Computed values

## amorphous SiBCN (hydrogen content 8 at.%, cell composition Si₂₈B₂₄N₅₄C₈H₁₀), reaction B-N + CH3OH → B-OCH3 + H-N of one molecule with one B-N bond, at one 1.51 Å bond picked as typical, with the attacked B bonded to 2 N and 1 C, and the leaving N to 1 B and 2 Si at angles of 124° and 140° to the bond, with the molecule beside it, before it reacts
r2SCAN+rVV10 results
remark: the glass is a bond-switching model
atoms-in-molecules (AIM) charge on the B undergoing attack: 2.16 e
QTAIM charge of the leaving N atom: -2.26 e
net atomic charge of the molecule's O from Bader analysis: -1.20 e
AIM charge on the hydrogen atom being transferred: 0.61 e